HSE06 + SOC gives holes in Ba2SrIn2As4 [C2/m] a Seebeck coefficient at 300 K (doping 1e+18 per cm³) of 502 μV/K, a Seebeck coefficient at 300 K (doping 1e+19 per cm³) of 305 μV/K, a Seebeck coefficient at 300 K (doping 1e+20 per cm³) of 122 μV/K and a Seebeck coefficient at 300 K (doping 1e+21 per cm³) of 44 μV/K.
r2SCAN + SOC gives electrons in the conduction band of lithium copper arsenide Li2CuAs [P63/mmc] (remark: The undoped crystal's own electrons and holes change the coefficient by 10 μV/K or more up to 10²⁰ per cm³ at 300 K, up to 10²⁰ at 600 K and up to 10²¹ at 900 K, and the second set's often at heavier doping and lower temperature too. Those values, of which some even have their sign reversed, hang on the overlap, and on giving electrons and holes the same relaxation time. r2SCAN can close a real gap. HSE06 gives these bands no gap) a Seebeck coefficient at 300 K (doping 1e+18 per cm³) of 23 μV/K, a Seebeck coefficient at 300 K (doping 1e+19 per cm³) of 23 μV/K, a Seebeck coefficient at 300 K (doping 1e+20 per cm³) of 24 μV/K and a Seebeck coefficient at 300 K (doping 1e+21 per cm³) of -12 μV/K.
HSE06 + SOC gives holes in the valence band of SrAl4Sb2O12 [I4/m] a Seebeck coefficient at 300 K (doping 1e+18 per cm³) of 563 μV/K, a Seebeck coefficient at 300 K (doping 1e+19 per cm³) of 366 μV/K, a Seebeck coefficient at 300 K (doping 1e+20 per cm³) of 180 μV/K and a Seebeck coefficient at 300 K (doping 1e+21 per cm³) of 49 μV/K.
HSE06 + SOC predicts that holes in LiBNH5 [Pbca] has a Seebeck coefficient at 300 K (doping 1e+18 per cm³) of 713 μV/K, a Seebeck coefficient at 300 K (doping 1e+19 per cm³) of 515 μV/K, a Seebeck coefficient at 300 K (doping 1e+20 per cm³) of 317 μV/K and a Seebeck coefficient at 300 K (doping 1e+21 per cm³) of 123 μV/K.
r2SCAN + SOC gives holes in the valence band of strontium magnesium oxide SrMg2O3 [Immm] a Seebeck coefficient at 300 K (doping 1e+18 per cm³) of 519 μV/K, a Seebeck coefficient at 300 K (doping 1e+19 per cm³) of 323 μV/K, a Seebeck coefficient at 300 K (doping 1e+20 per cm³) of 145 μV/K and a Seebeck coefficient at 300 K (doping 1e+21 per cm³) of 59 μV/K.
HSE06 + SOC gives holes in the valence band of Ca4BiSbS [I4mm] a Seebeck coefficient at 300 K (doping 1e+18 per cm³) of 350 μV/K, a Seebeck coefficient at 300 K (doping 1e+19 per cm³) of 174 μV/K and a Seebeck coefficient at 300 K (doping 1e+20 per cm³) of 70 μV/K.
r2SCAN + SOC gives holes in TiIrZnAl [F-43m] (remark: The undoped crystal's own electrons and holes change the coefficient by 10 μV/K or more up to 10¹⁹ per cm³ at 600 K and up to 10²⁰ at 900 K, and the second set's often at heavier doping and lower temperature too. Those values hang on the gap, and on giving electrons and holes the same relaxation time. HSE06 gives these bands a gap of 0.71 eV) a Seebeck coefficient at 300 K (doping 1e+18 per cm³) of 592 μV/K, a Seebeck coefficient at 300 K (doping 1e+19 per cm³) of 398 μV/K, a Seebeck coefficient at 300 K (doping 1e+20 per cm³) of 213 μV/K and a Seebeck coefficient at 300 K (doping 1e+21 per cm³) of 96 μV/K.
HSE06 + SOC predicts that electrons in the conduction band of pyroxene-type BiGaO3 has a Seebeck coefficient at 300 K (doping 1e+18 per cm³) of -370 μV/K, a Seebeck coefficient at 300 K (doping 1e+19 per cm³) of -183 μV/K and a Seebeck coefficient at 300 K (doping 1e+20 per cm³) of -54 μV/K.